DFT results

When the (110) surface of Tl2Cu2GeTe4 (Fmm2) (8.3 Å film) is calculated with HISS, the calculated band gap is 1.6 eV.
When the (0 1 0) surface of TiNb2Mo3 (Amm2) (6.8 Å film) is calculated with HISS+SOC, the calculated band gap is 0.0 eV.
We ran HSE06+D3 on Sn2PtSe5S (Cm) and found that its calculated band gap is 1.4 eV.
We ran HSE06 on a (001) thin film of MoIrAl (about 11 Å thick ({10-10} on the underlying hexagonal axes), with Ge for the outermost Al) and found that its calculated band gap is 0.0 eV.
When Mn3B2 (P4/mbm) is calculated with HISS, the calculated band gap is 0.0 eV.
We ran HSE06 on Pd3MnS4 (P42/m) and found that its calculated band gap is 0.0 eV.
When the (0 0 1) surface of Ag4Al7 (C2/m) (6.6 Å film) is calculated with HSE06, the calculated band gap is 0.0 eV.
When the (1 0 0) surface of InTaO4 (Cmmm) (6.8 Å film) is calculated with HISS, the calculated band gap is 3.7 eV.
We ran N12 on ordered Co3Al2.5Ga1.5 (Pm) and found that its calculated band gap is 0.0 eV.
We ran LDA on Heusler HfPd2Sn and found that its calculated band gap is 0.0 eV.
We ran HSE12 on the (1 0 0) surface of In2AlN3 (I-4m2) (5.1 Å film) and found that its calculated band gap is 1.7 eV.
We ran HSE12 on the (1 1 0) surface of CoNi5 (P4/mmm) (3.5 Å film) and found that its calculated band gap is 0.0 eV.
We ran evGW0@r2SCAN on GaAlTe3 (Cc) and found that its calculated band gap is 1.8 eV.
We ran PBEsol on SrPtWO6 (P312) and found that its calculated band gap is 1.9 eV.
We ran HSE06 on the (11-20) surface of RuRhCoAl3 (P3m1) (6.2 Å film) and found that its calculated band gap is 0.0 eV.
When the (0 0 1) surface of TaNb4Se2S2 (C2/m) (6.9 Å film) is calculated with HSE06, the calculated band gap is 0.0 eV.
We ran HSE06 on the (1 1 0) surface of chalcopyrite Ga0.5Al0.5As (I-42d) (14.0 Å film) and found that its calculated band gap is 1.4 eV.
We ran HSE06 on the (0 0 1) surface of CoNi2 (Immm) (7.3 Å film) and found that its calculated band gap is 0.0 eV.
When the (0 1 0) surface of CuGe2P3 (Cc) (11.3 Å film) is calculated with HSEsol, the calculated band gap is 0.3 eV. When bulk CuGe2P3 (phase not stated) is measured, the band gap is 0.9 eV (298 K).
When the (0001) surface of Fe7Co2 (P-3m1) (21.8 Å film) is calculated with r2SCAN+rVV10, the calculated band gap is 0.0 eV.
When the (1 0 0) surface of RbAgO2 (Cmcm) (4.6 Å film) is calculated with HISS, the calculated band gap is 3.7 eV.
When Cs3KNa2P3H3 (R3) is calculated with mTASK, the calculated band gap is 3.7 eV.
We ran HSE06 on the (0 0 1) surface of TiNb4C4 (I4/m) (8.9 Å film) and found that its calculated band gap is 0.0 eV.
We ran HSE06 on ordered BeHg0.5Zn0.5Se0.5Te1.5 (Pmm2) and found that its calculated band gap is 1.8 eV.
We ran HSE06 on FeCo3Rh4As8 (Cm) and found that its calculated band gap is 0.0 eV.
We ran PBEsol on the (0 1 0) surface of Nb2Co3Ag (Ama2) (12.4 Å film) and found that its calculated band gap is 0.0 eV.
We ran HSE06 on the (11-20) surface of ordered Ba0.75Ca0.25 (P-6m2) (4.2 Å film) and found that its calculated band gap is 0.0 eV.
When Pd2Ni3 (Pm) is calculated with AM05, the calculated band gap is 0.0 eV.
When the (0 0 1) surface of Ag2Cu5 (I4/mmm) (11.9 Å film) is calculated with HSE06, the calculated band gap is 0.0 eV.
When MgYCo3Cu (R3m) is calculated with r2SCAN, the calculated band gap is 0.0 eV.
When the (11-20) surface of InAl4As4Sb (R3m) (4.1 Å film) is calculated with r2SCAN, the calculated band gap is 2.1 eV.
When In8Bi3P5 (C2) is calculated with r2SCAN, the calculated band gap is 0.0 eV.